* TiAu4 (space group I4/m, #87), -0.75% uniaxial strain parallel to [100]: PBEsol density of states N(E) averaged over approximately E_F ± 0.2 eV 0.696 states/eV per atom, strain energy per atom 0.347 meV/atom, applied uniaxial stress (σ > 0 for tension) -0.722 GPa
* TiV2Si2 (space group P4/mbm, #127): HSE06 density of states N(E) averaged over approximately E_F ± 0.2 eV 0.206 states/eV per atom
* CuTlTe2 (space group I-42d), -1% biaxial strain in the (001) plane: r²SCAN+SOC density of states N(E) averaged over approximately E_F ± 0.2 eV 0.082 states/eV per atom, strain energy per atom 1.094 meV/atom, average in-plane stress (σ_xx + σ_yy)/2 (tensile > 0) -0.542 GPa
* Mo4InB2P (space group P-6m2): optB88-vdW density of states N(E) averaged over approximately E_F ± 0.2 eV 0.504 states/eV per atom
* TaNbWSi6 (space group P2, #3): AM05 density of states N(E) averaged over approximately E_F ± 0.2 eV 0.313 states/eV per atom
* YAl2Ge2 (space group P-3m1, #164): r²SCAN+rVV10 density of states N(E) averaged over approximately E_F ± 0.2 eV 0.296 states/eV per atom
* NbGa (space group Cmcm): r²SCAN+rVV10 density of states N(E) averaged over approximately E_F ± 0.2 eV 0.245 states/eV per atom, mean Fermi velocity ⟨v_F⟩ 4.646 10⁵ m/s
* InGa3PSb3 (space group Amm2, #38), lattice fixed to that of InGa3PAs3: TASK density of states N(E) averaged over approximately E_F ± 0.2 eV 0.013 states/eV per atom